DFT results

ScOs3B4 [Cmcm] by r2SCAN meta-GGA -> L* 75, redness (a*) -2, b* 1, chroma (C*ab) 2
CoAl2 [P-62m] by r2SCAN meta-GGA -> L* 72, redness (a*) 2, b* -2, chroma (C*ab) 3